DFT results

| Crystal | Symmetry | Case | Theory | Remark | Result |
|---|---|---|---|---|---|
| amorphous oxide of In and Zn in the atomic ratio 2:1 | - | O vacancy (charge +1; the missing O was bonded to 1 In and 2 Zn; nearest metals Zn at 1.8 Å, In at 2.1 Å, Zn at 2.5 Å, In at 3.5 Å and In at 3.5 Å) | HSE06 | not checked against measurements; a learned potential made the glass | relative energy E_rel (zero at the mean of the two neighboring charge states, positive for a never-stable form) 0.93 eV |
| (3 OH + 1 H2O) per 4 top Ga atoms on GaN(0001) | - | 1.05 nm² cell | r²SCAN+rVV10 | the polar slab has an unscreened field; the slab has a lower form | vacuum-aligned highest occupied level of the slab -6.60 eV; conduction band minimum of the slab relative to vacuum -3.56 eV |
| gaseous Cu(NH2) | - | - | PBE0-D3(BJ) | - | distance from the central Cu to the ligand N atom 1.804 Å; intrinsic atomic orbital charge on the central Cu 0.48 e; q_Bader(Cu), central atom 0.42 e |
| fluorite CaF2 | - | Sn substitutional on Ca (Sn_Ca) | HSE06 | a further charge may be stable | q_max (stable charge states) 2 e; q_min (lowest stable charge state) -4 e |
| hydrogen-passivated silicon (110) surface outside the reaction site | - | reaction AsH3(g) → AsH2* + H* (dissociative adsorption) at two top atoms that surface each other across a trough (bare Si and bare Si), 1.25 nm² cell | rev-vdW-DF2//r²SCAN+rVV10 | not checked against measurements | E_ads of the unreacted molecule (negative = bound) -0.25 eV; reaction energy relative to the separated reactants -2.61 eV |
| gas-phase ion-pair formation e⁻ + Ru(MeCp)H → Ru(MeCp)⁺ + H⁻ + e⁻ | - | - | PBE0-D3(BJ)//ωB97X-D3(BJ) | not checked against measurements | thermodynamic energy threshold E_thr at 0 K 8.07 eV |
| ZnInGaO4 | R3m | Sb substitutional on In (Sb_In), ordered model, charge +2, no free-carrier scattering, 1e20 defects/cm³, averaged over directions | HSE06 (partly with r²SCAN force constants) + T-matrix and Boltzmann transport | the same calculation in r2SCAN missed its lab check on dopants that give free carriers; the real, disordered material conducts heat much less well | lattice thermal conductivity at 300 K with defect scattering from the mass difference only 25.4 W/m-K |
| bare Mo(110) | - | F atom (bonded to C; one of 3 alike) of intact adsorbed CF3COOH, coverage 0.89 per nm² | r²SCAN on r²SCAN+rVV10 geometries | - | ground-state Bader charge of F -0.67 e; QTAIM charge of F in the presence of the core hole, including the hole's charge 0.05 e; Bader electron gain ΔN of the adsorbate in response to core ionization (overestimates the transferred charge) 0.37; range (max − min) of F 1s shifts over like atoms in the initial-state approximation 0.13 eV |
| a-Si3N4 with 4.3 NH2/nm² and 4.3 NH/nm² | - | reaction N-H* + HfCp2Cl2 → N-Hf(C5H5)2Cl* + HCl (HfCp2Cl2 = dichlorobis(cyclopentadienyl)hafnium), 1.16 nm² cell | r²SCAN+rVV10 | not checked against measurements; its edge-sharing tetrahedra may be unusually reactive; one patch of a glass that a learned potential made; the adsorbed by-product has given its proton to another atom; the slab has a lower form | energy of the adsorbed products relative to the separated reactants -0.78 eV; product desorption energy 1.32 eV |
| HfN | Fm-3m | randomly placed S atoms on N sites, 12.0 per 100 lattice sites, or 24% of the N sites | PBEsol | - | N(E_F) 0.34 states/(eV atom) |
| ZrTi2O | Cmmm | axes c < a < b | r2SCAN | - | lattice parameter along the a axis 4.667 Å; unit-cell edge length b 8.395 Å; unit-cell parameter c 3.023 Å |
| isolated Pt_ad on Cu(100) (biaxial tension, ε = 1.5%) | - | - | RPBE | not checked against measurements | E_d (hopping, easiest direction) 0.950 eV; exchange diffusion barrier with a surface atom 0.570 eV |
| the gas-phase dissociative ionization e⁻ + Ru(CO) → Ru⁺ + CO + 2 e⁻ | - | - | PBE0-D3(BJ)//ωB97X-D3(BJ) | not checked against measurements; an atom's spin-orbit lowering may be too small | thermodynamic energy threshold E_thr at 0 K 9.43 eV |
| reaction Ti(N(CH3)2)2* → Ti(N(CH3)2)* + N(CH3)2* on Al-terminated Al3Ti(110) | - | - | harmonic transition-state theory on optB88-vdW//rev-vdW-DF2 | the same calculation in rev-vdW-DF2 missed its lab check on barriers | base-10 logarithm of the forward reaction rate constant in s⁻¹ at 200 °C 1.8; base-10 logarithm of the forward reaction rate constant in s⁻¹ at 300 °C 3.7; base-10 logarithm of the forward reaction rate constant in s⁻¹ at 400 °C 5.0 |
| O2(ads) → 2 O(ads) on Rh(111) | - | - | harmonic transition-state theory on r²SCAN+rVV10//rev-vdW-DF2 | the same calculation in rev-vdW-DF2 missed its lab check on barriers; the slab's lower magnetic state isn't used | base-10 logarithm of the forward reaction rate constant in s⁻¹ at 200 °C 11.6; base-10 logarithm of the forward reaction rate constant in s⁻¹ at 300 °C 11.9; base-10 logarithm of the forward reaction rate constant in s⁻¹ at 400 °C 12.0; log10 of the site-normalized backward rate constant in s⁻¹ at unit coverages, 300 °C -13.4; log10 of the reaction probability per incident gas molecule at 300 °C 0.0 |
| the reactant complex of the gas-phase reaction Al(CH3)3 + Si(OOH)(OSiH3)3 → Al(OOSi(OSiH3)3)(CH3)2 + CH4 | - | singlet; second reactant: a molecular model of a hydroperoxide; surface modeled: silica | ωB97M-V//ωB97X-D3(BJ) | not checked against measurements | enthalpy change from the free reactants at 298 K -77.8 kJ/mol |
| MoSi2 | I4/mmm | C11b structure, in tension along [111], other stresses relaxed | r2SCAN | - | deformation energy ΔE at 1% strain in tension 2.0 meV atom⁻¹; deformation energy ΔE at 2.5% strain in tension 12.3 meV atom⁻¹; deformation energy ΔE at 5% strain in tension 46.4 meV atom⁻¹; deformation energy ΔE at 7.5% strain in tension 97.6 meV atom⁻¹; deformation energy ΔE at 10% strain in tension 161.3 meV atom⁻¹ |
| the Au adatom on Al/Au-terminated P21/m AuAl(10-1) | - | ideal cut, lowest-energy termination, cell with β = 92° | PBEsol | the same calculation in r2SCAN missed its lab check on pure metals' adatoms; a lower path may exist; may depend on the cell's size; this ideal face wouldn't be stable in equilibrium | migration energy E_m for motion across [010] 0.70 eV |
| Co(CO)(NO)* dissociation into Co(CO)* and NO* on Co(0001) | - | - | harmonic transition-state theory on rev-vdW-DF2 | this method missed its lab check on barriers; a ligand is bound by another atom than usual | base-10 logarithm of the forward reaction rate constant in s⁻¹ at 200 °C 9.1; base-10 logarithm of the forward reaction rate constant in s⁻¹ at 300 °C 9.8; base-10 logarithm of the forward reaction rate constant in s⁻¹ at 400 °C 10.4 |
| BNB adsorbed on the Ru(0001) surface | - | - | rev-vdW-DF2 | - | total net Bader charge summed over the adsorbate atoms -0.35 e; adsorption-induced work function shift Δφ for a surface area of 1.02 nm² per adsorbate 0.08 eV; wavenumber of the stiffest harmonic adsorbate mode 1259 cm⁻¹ |
| gas-phase reaction HCN → CN + H | - | - | a collision-limit estimate on ωB97M-V//PBE0-D3(BJ) with Lindemann falloff | not checked against measurements; unsure, as CCSD(T) disagrees | log10 of the upper-bound rate coefficient in s⁻¹ (300 °C, 100 Pa N2 buffer gas) -39.7 |
| F substituting for one Si atom at a depth of 6.1 Å in Si-terminated CoSi2(111) | - | - | RPBE on rescaled rev-vdW-DF2 geometries | the same calculation in rev-vdW-DF2 missed its lab check on pure metals; the thin clean slab is slightly more stable with its upper planes slid | E_f(F_Si) vs. HF(g) − 0.5 H2(g) and solid Si 3.07 eV |
| fluorinated (-111) surface of monoclinic ZrO2 with 18.0 F atoms per nm² | - | reaction Zr(OCH3)4* → Zr vacancy + Zr(OCH3)4(g) at a top Zr atom (originally bonded to already come out onto the surface, 6.4 Å from its site, and has 6 F), in a rebuilt form of the surface, 1.33 nm² cell | rev-vdW-DF2//r²SCAN+rVV10 | not checked against measurements; includes a rearrangement of the surface; the surface has many rebuilt forms, and lower ones may exist; the surface is metastable, as it has a lower form | energy change on desorption of the etch product 3.17 eV |
| amorphous Si4O5N2 | - | reaction Si-N + H2O → Si-OH + H-N of one molecule with one Si-N bond, at one 1.75 Å bond picked for a low transition state, with the attacked Si bonded to 2 O and 2 N, and the leaving N to 3 Si at angles of 115° and 129° to the bond | rev-vdW-DF2 on r²SCAN+rVV10 geometries | not checked against measurements; a learned potential made the glass | pre-reactive complex energy relative to the separated reactants (free molecule and empty glass) -0.58 eV |
| gaseous MoCl2(NCMe) | - | name: (acetonitrile)dichloromolybdenum | ωB97M-V//ωB97X-D3(BJ) | - | Mo 4d component of the MO emptied upon vertical ionization 79 %; N 2p component of the MO emptied upon vertical ionization 6 %; Mo 5s component of the MO emptied upon vertical ionization 6 %; Cl 3p component of the MO emptied upon vertical ionization 5 %; r.m.s. radius of the orbital that loses an electron on vertical ionisation 1.4 Å |
| bare GaAs(110) | - | surface Ga atom (bonded to 3 As, and to N of the adsorbate; 0.2 Å below the adsorbate-free surface's top heavy atom) beside intact adsorbed SiMe3(NMe2), coverage 0.74 per nm² | r²SCAN on r²SCAN+rVV10 geometries | - | ground-state Bader charge of Ga 0.83 e; QTAIM charge of Ga in the presence of the core hole, including the hole's charge 0.79 e |
| gas-phase reaction PH2(NEt2) → PH2(NHEt) + C2H4 | - | - | r²SCAN-D4//PBE0-D3(BJ) | not checked against measurements | single-step enthalpy barrier at 298 K 268.4 kJ/mol |
| rock-salt TiC | - | F substitutional on C (F_C) | PBEsol | not checked against measurements | formation energy change ΔE_form for a -1.5% hydrostatic change in cell volume 75 meV; formation energy change ΔE_form for a +1.5% hydrostatic change in cell volume -78 meV; formation energy shift under -2% in-plane biaxial strain on (001) 156 meV; formation energy shift under +2% in-plane biaxial strain on (001) -159 meV; strain-induced shift in formation energy, uniaxial stress along [100], ε = -1% 33 meV; strain-induced shift in formation energy, uniaxial stress along [100], ε = +1% -32 meV |
| formation of Al(N(CH3)2)2I* and Cu* from Al(N(CH3)2)2* and CuI* on the Al-terminated (001) facet of θ-phase CuAl2 | - | - | harmonic transition-state theory on RPBE//rev-vdW-DF2 | the surface itself rearranges | log10 of the site-normalized backward rate constant in s⁻¹ at unit coverages, 300 °C 8.2 |
| isolated Ir atom on defective free-standing ML GaSe (one V_Se, upper face) | - | - | r²SCAN+rVV10 | not checked against measurements; a trap on the path costs more to leave; from below, a trap on the path costs more to leave; assumes that the spin changes freely; leaving the opening costs more | E_a for penetration of the sheet from above, from the landing site 4.45 eV; energy barrier for penetration through the sheet from below, measured from the landing site 0.15 eV |
| TaN(10-11) surface reaction TaI3* → TaI2* + I* (ε phase, N-terminated slab) | - | - | harmonic transition-state theory on rev-vdW-DF2 | this method missed its lab check on barriers | base-10 logarithm of the forward reaction rate constant in s⁻¹ at 200 °C 12.0; base-10 logarithm of the forward reaction rate constant in s⁻¹ at 300 °C 12.0; base-10 logarithm of the forward reaction rate constant in s⁻¹ at 400 °C 12.1; log10 of the site-normalized backward rate constant in s⁻¹ at unit coverages, 300 °C 10.4 |
| fully strained (unrelaxed in-plane) epitaxial Pt layer on Mg(0001) | - | 2 monolayers | r²SCAN+rVV10 | - | workfunction 5.71 eV; minimum first-layer–substrate Mg distance 2.64 Å; top-layer spin magnetic moment per atom (Hirshfeld, absolute value) 0.38 Bohr magnetons; surface-layer d-band centre with respect to the Fermi level -1.78 eV |